Q: What does ωB97X-D3(BJ) give for gaseous SnMe3(O2CH)⁺ (doublet, cation of: (formato)trimethyltin)?
A: The q<sub>Hirshfeld</sub>(Sn) is 0.72 e, the min. Hirshfeld charge per Me ligand is 0.06 e, the q<sub>max</sub> (Hirshfeld, single CH3 ligand) is 0.24 e, the Hirshfeld charge on the formato ligand is -0.08 e, the Hirshfeld spin population on the Sn atom is 0.12 and the minimum Hirshfeld spin population on a single methyl ligand is 0.04.

Q: What does optB88-vdW//rev-vdW-DF2 give for SiH2OC(CF3)(CHC(CF3)(O)) adsorbed on Ir(211) (remark: the same calculation in rev-vdW-DF2 missed its lab check; a pose with a barely broken bond is lower; some starts fell apart, so it may be short-lived)?
A: The formation energy relative to H<sub>2</sub>O(g), CH<sub>4</sub>(g), SiH<sub>4</sub>(g), HF(g) and H<sub>2</sub>(g) is 5.58 eV.

Task: estimate the HSE06 on r²SCAN geometries result for an O atom (bonded to 1 In, 1 Ga and 1 Zn at 1.84 to 2.08 Å) in amorphous-phase InGaZnO<sub>4</sub> (quenched sample no. 7, free of defects) (remark: such values missed their lab check; a learned potential made the glass).
Answer: ¹⁷O quadrupolar coupling constant C_Q 4.10 MHz

Task: estimate the ωB97M-V//ωB97X-D3(BJ) result for the reaction BCl<sub>2</sub>(AsH<sub>3</sub>)(g) + e⁻ → BCl(AsH<sub>3</sub>)⁺(g) + Cl⁻(g) + e⁻ (remark: not checked against measurements).
Answer: thermodynamic energy threshold E<sub>thr</sub> at 0 K 7.54 eV

Task: estimate the HSE06 on r²SCAN geometries result for an O atom (bonded to 3 In and 1 Zn; 3.93 Å from the defect) at an O vacancy (charge +2; the missing O was bonded to 4 In; nearest metals In at 2.2 Å, In at 2.5 Å, In at 2.6 Å, In at 2.6 Å and In at 3.7 Å) in amorphous In-Ga-Zn oxide (In:Ga:Zn = 10:1:1) (remark: such values missed their lab check; a learned potential made the glass).
Answer: ¹⁷O quadrupolar coupling constant C_Q 3.80 MHz

Task: estimate the optB88-vdW//r²SCAN+rVV10 result for the reaction Hf(NMe2)4 → C8H23HfN4* + H* (by C-H scission; Hf(NMe2)4 = tetrakis(dimethylamido)hafnium) at a full inhibitor layer of 1-hexyne (bound by BuCCH → C6H9* + ½ H2; 5.4 per nm²), less one molecule per cell, on clean tungsten (110) surface (surface cell area 1.48 nm²) (remark: not checked against measurements; a product has no bond to the surface, and might desorb).
Answer: reaction energy to the adsorbed products, relative to the separated reactants 0.08 eV

Task: estimate the r²SCAN+rVV10 result for the reaction H2 → H* + H* on clean C54-TiSi<sub>2</sub>(001) (surface cell area 1.57 nm²) (remark: not checked against measurements; the slab has a lower form).
Answer: reaction energy to the adsorbed products, relative to the separated reactants -0.54 eV

Task: estimate the r²SCAN+rVV10 result for RuO4 adsorbed on a full inhibitor layer of 2,2,6,6-tetramethyl-3,5-heptanedione (enol) (bound by Hthd → C11H19O2* + ½ H2; 1.9 per nm²), less one molecule per cell, on clean ruthenium (0001) surface (surface cell area 1.57 nm²) (remark: not checked against measurements; the adsorbed precursor has a lower state, perhaps behind a barrier).
Answer: E<sub>ads</sub> of the molecule (negative = bound) -4.92 eV